At the ωB97M-V/SMD//B3LYP-D4 level, Ta–O bond cleavage in TaO(OH)₂-OTaO(OH)₂ (a cluster model of Ta₂O₅) by HF₂⁻ in aqueous solution (3 additional explicit water molecules, 1 M etchant, pathway in which the metal first binds the incoming group) (remark: this method missed its lab check; includes the metal's uptake of water; the metal may hold too few waters; forms with a further bridge, which can be much lower, were left out) shows a Gibbs energy ΔG at 25 °C of the third intermediate referenced to the separated reactants (uncleaved bond, new ligand other than water at the metal centre) of -162.6 kJ mol⁻¹, a fourth transition-state free energy with respect to infinitely separated reactants (2 hydrogen transfers, 25 °C) of -104.5 kJ mol⁻¹, a ΔG_INT4 relative to infinitely separated reactants (bond unbroken, new group other than water bound to the metal), 25 °C of -136.5 kJ mol⁻¹, a ΔG of TS5 (Ta–O cleavage) vs. separated reactants at 25 °C of -93.8 kJ mol⁻¹ and a ΔGPC relative to isolated reactants (T = 25 °C) of -131.5 kJ mol⁻¹.
At the PBE0-D3(BJ)//ωB97X-D3(BJ) level, the gas-phase dissociative ionization e⁻ + TaCl3(OiPr)2 → TaCl3(OiPr) + OiPr⁺ (rearranged) + 2 e⁻ (remark: not checked against measurements) shows a thermochemical threshold Eth(0 K) of 9.86 eV.
According to r²SCAN, a silicon vacancy (V_Si) in the vicinity of the Si(001)-HfSiO₄ interface (Si side of interface 1 (upper Si(001) face adjoining HfSiO₄), depth 1.8 Å, site with 4 Si neighbors) (remark: one site in one model; a nearby site is lower; a lower state of another sort isn't counted; the defect moves or rebonds away from this site; includes a wider rearrangement of the stack; its rebonding leaves an atom further out short of a bond; not converged with the cell's size; the same calculation in HSE06 missed its lab check) has a U_eff (q = 0) of 0.03 eV and a U_eff (q = -1) of 0.15 eV.
At the DD-PBE0 on HSE06 geometries level, the Y-H pair (Y_Al–Hᵢ) in sapphire (aluminum(III) oxide) (charge 0, spin 1/2, about C1 symmetry, nucleus: Y with 6 O at 2.06 to 2.29 Å, part of the defect, 2.78 Å from the atom with the most spin) (remark: this charge is never the stable one) shows a Voronoi spin population of the atom of -0.002 electrons.
At the PBE0-D3(BJ)/SMD//B3LYP-D4 level, H₃PO₄-induced Si-Br cleavage in Si(SiH₃)₃-Br (halogen-etched Si cluster model, aqueous) (1 M etchant, 3 more waters treated explicitly, associative channel) (remark: this method missed its lab check) shows a Δ‡G at 25 °C (greatest increase from the reactants or any preceding local minimum) of 30.3 kJ mol⁻¹ and a log10 of the pseudo-first-order Eyring rate constant per bond in s⁻¹ at 25 °C and 1 mol/L etchant of 7.5.
At the ωB97M-V/SMD//B3LYP-D4 level, the first transition state in the aqueous cleavage of the Ge-Si bond of GeH(OH)2-SiH3 (a cluster model of SiGe) by water (helped by NH3) (3 further explicit waters, etchant at 1 mol/L, associative path; at this point: Ge-O forms and H transfer) shows a Ge–Si(leaving group) Wiberg bond index of 0.94, an IAO net charge q(Ge) of the central atom of 1.00 e, a partial charge on the leaving silicon from intrinsic atomic orbital analysis of 0.40 e and a Wiberg bond order of the Ge–O bond being formed of 0.32.
According to ωB97M-V/C-PCM//B3LYP-D4, the wet-etch step in which aqueous H₃O⁺ cleaves the Si-Si bond of the Si cluster model SiH₂F-SiH₃ by acid hydrolysis (1 M etchant, 3 more waters treated explicitly, associative channel) (remark: this method missed its lab check; no saddle was found, so a constrained structure stands in for it; probably too high, as the hydronium must stay beside the bond) has a ΔG‡(TS1) vs. separated reactants (Si–O formation, 25 °C) of 67.5 kJ mol⁻¹.
According to RPBE, diffusion of the pair of substitutional S and a vacancy on Al sites along the Σ5 (310)[001] symmetric tilt grain boundary in θ-CuAl2 (remark: not checked against measurements; a path might leave an antisite behind) has a migration barrier Em, [13̄0] direction of 2.09 eV, a migration barrier along the easiest direction, referenced to bulk of 0.46 eV and a migration barrier in the easiest direction minus the bulk's, plus the segregation energy of -0.95 eV.